{"formula": "gaseous PH3", "case": "10 Pa in 100 Pa of N2", "xc": "unimolecular rate theory on ωB97M-V//PBE0-D3(BJ)", "remark": "this method missed its lab check on main-group rates", "log10(k_max / s⁻¹) for total one-step unimolecular decomposition at 100 °C, with k_max an upper bound": -37.0, "log10(k_max / s⁻¹) for total one-step unimolecular decomposition at 200 °C, with k_max an upper bound": -26.9, "log10(k_max / s⁻¹) for total one-step unimolecular decomposition at 300 °C, with k_max an upper bound": -20.3, "log10(k_max / s⁻¹) for total one-step unimolecular decomposition at 400 °C, with k_max an upper bound": -15.7}
{"formula": "the gas-phase dissociative ionization e⁻ + InH2(NiPr2) → InH2 + NiPr2⁺ (rearranged) + 2 e⁻", "xc": "ωB97M-V//ωB97X-D3(BJ)", "remark": "not checked against measurements", "thermochemical threshold at 0 K [eV]": 7.77}
{"formula": "phosphosilicate glass with one P to eight Si (modelled as Si32P4O74)", "case": "reaction P=O + NH3 → P(NH2)-OH of one molecule with one P=O bond, mean over 3 typical bonds", "xc": "rev-vdW-DF2 on r²SCAN+rVV10 geometries", "remark": "barely checked against measurements; the glass is a bond-switching model; probably about 0.2 eV too low, to judge by coupled cluster on molecules; at some sites it includes the molecule's move from another atom, where it may react more easily", "activation energy relative to the molecule's lowest-energy state next to the bond [eV]": 1.69}
{"formula": "wz-ZnO with V_O at the 180° DW on (101̄0)", "case": "the zigzag inversion boundary IDB*, charge 0, one defect per 101 Å² of wall", "xc": "r²SCAN+rVV10", "remark": "not checked against measurements", "trapping energy of the defect at the domain wall, positive if attractive [eV]": 0.096, "magnitude of ΔE between the domains on either side of the wall [eV]": 0.000}
{"formula": "the aqueous cleavage of the Si-C bond of SiF-CH2 at a corner of the cage Si4(CH2)6, whose other corners bear H (a cluster model of SiC) by water", "case": "3 further explicit waters, in pure water, associative path", "xc": "PBE0-D3(BJ)/SMD//B3LYP-D4", "remark": "this method missed its lab check; in ωB97M-V/SMD it lies below a neighboring minimum, so is no barrier from that side", "relative Gibbs energy of TS2 (2 H transfers, 25 °C, separated reactants = 0) [kJ/mol]": 144.0}
{"formula": "monoclinic P21/c HfO₂ with 6.25% cation-site Al doping and 1.56% of O sites vacant for charge compensation", "case": "clamped to the polar phase's (001) plane at -2% biaxial strain, in its own lowest orientation, one quasi-random Hf30Al2O63 cell", "xc": "r²SCAN+rVV10", "remark": "not checked against measurements", "ΔE relative to the polar Pca2_1 film [meV per formula unit]": -32.2}
{"formula": "the gas-phase insertion MoCl4 + SiCl2 → Mo(SiCl3)Cl3", "xc": "ωB97X-D3(BJ)", "Mo–Cl distance in the product (broken bond) [angstrom]": 3.68, "product Mayer bond order for the broken molybdenum–chlorine bond": 0.05, "new Mo–Si bond length in the product [angstrom]": 2.43, "Mayer bond index for the Mo-Si bond formed in the product": 1.02, "new Si–Cl bond length in the product [angstrom]": 2.04, "Mayer bond index for the Si-Cl bond formed in the product": 1.20}
{"formula": "a-SiO₂ surface at a coverage of 4.1 Si-CH₃ nm⁻²", "case": "etch step (*O)2Si(CH3)2 + HCl(g) → (*O)2SiCl(CH3) + CH4(g) (HCl replacing CH3), at the Si that starts bonded to O at 1.64, O at 1.65, C at 1.84 and C at 1.85 Å, whose 1.84 Å bond breaks, 1.45 nm² cell", "xc": "rev-vdW-DF2//r²SCAN+rVV10", "remark": "r2SCAN+rVV10 missed its lab check on barriers; may include the release of crowding strain; one patch of a glass that a learned potential made; one site of one small amorphous model", "intrinsic activation barrier (referenced to the adsorbed reactants) [eV]": 1.76, "relative TS energy (separated reactants = 0) [eV]": 1.45, "reverse activation energy relative to the adsorbed products [eV]": 2.95}